First-principles data

Task: estimate the DFT (r2SCAN) result for monoclinic GdSiO [C2/m, No. 12].
Answer: atomic volume 17.8 Å3/atom

Task: estimate the hybrid DFT (HSE06) result for LiCu2SbS4 [I-42m] (remark: doubtful: it includes the strain energy of another functional's geometry).
Answer: enthalpy of formation -0.52 eV per atom

Q: What does r2SCAN+SOC give for MnPd2Pb [Fm-3m] (+2.4% biaxial strain in the (001) plane, other dimensions held)?
A: The net magnetic moment μ is 1.14 μB per atom.

Q: What does PET-MAD-S 1.6+D3(BJ) (machine-learned potential) give for Mg2In2Se5 [P-3m1]?
A: The lowest zone-center optical phonon frequency (negative if imaginary) is 26.11 1/cm, the isotropic average of the lattice thermal conductivity tensor at 300 K is 4.136 W/(m·K), the basal-plane (⊥ c) lattice thermal conductivity at T = 300 K is 5.554 W/(m·K), the lattice contribution to the c-axis thermal conductivity at 300 K is 1.300 W/(m·K) and the direction-averaged lattice contribution to the thermal conductivity at 300 K with every element isotopically pure is 4.199 W/(m·K).

Q: What does GFN1-xTB (tight binding) give for WSSe [C2/m]?
A: The lowest zone-center optical phonon frequency (negative if imaginary) is -206.1 1/cm.

Q: What does DFT (PBEsol) give for trigonal Al3Ga3Sb5As [P3m1, No. 156]?
A: The single-crystal elastic constant C44 is 24.43 GPa, the Poisson's ratio (Hill) is 0.268, the hardness (Vickers, empirical estimate) is 4.544 GPa, the isotropic aggregate VP is 4.431 km/s, the polycrystalline transverse sound velocity is 2.494 km/s and the Debye temperature derived from elastic moduli is 272.5 K.

Task: estimate the hybrid DFT (HSE06) result for chalcopyrite InCuTe2 (-1% (110) biaxial strain).
Answer: unit cell dimension a 6.243 Å, c 12.40 Å, theoretical density 5.958 g cm⁻³, mean nearest-neighbour distance 2.646 Å, minimum first-shell coordination distance d_min of Cu 2.595 Å and largest Cu–ligand distance in the first coordination shell 2.603 Å
As measured, unstrained InCuTe2 (chalcopyrite, I-42d) has a = 6.205, c = 12.363 Å and a density of 6.02 g/cm³.

Q: What does BEEF-vdW give for monoclinic ScSb2S4Br [C2/m, No. 12] (remark: without LO-TO splitting)?
A: The maximum zone-center phonon frequency (no LO-TO splitting) is 301 1/cm.

Task: estimate the MACE-MPA-0 (machine-learned potential) result for Nb3V3C2N4 [P3m1].
Answer: bulk modulus B 272 GPa

Task: estimate the DFT (PBEsol) result for AuGaTe2 [I-42d] (remark: without LO-TO splitting).
Answer: maximum zone-center phonon frequency (no LO-TO splitting) 199 1/cm

Task: estimate the DFT (PBEsol) result for zinc-blende ZnO (uniaxial strain ε = +4.5% along [001]).
Answer: energy relative to the unstrained structure 4.225 meV/atom and σ (uniaxial, tension positive) 2.927 GPa

Task: estimate the DFT (r2SCAN) result for Sc2Ni2Ge [Immm] (+3% biaxial strain in the (010) plane, other dimensions held).
Answer: mean nearest-neighbour distance 2.547 Å, minimum first-shell coordination distance d_min of Ni 2.389 Å and largest Ni–ligand distance in the first coordination shell 2.860 Å